{"compound": "RbIrTe2", "space_group": "R-3m", "system": "(11-20) surface, slab thickness = 10.3 Å", "method": "WC", "conduction band minimum below the vacuum level [eV]": 3.20}
{"compound": "ordered Ba0.5Sr0.5Te", "space_group": "P4/mmm", "system": "(110) surface, slab thickness = 13.6 Å", "method": "DFT-HSE06", "conduction band minimum below the vacuum level [eV]": 2.35}